Simulation summary

1. In2ZrCl6 (P-31m), at 3 GPa: DFT-PBEsol calculated electronic band gap 1.6 eV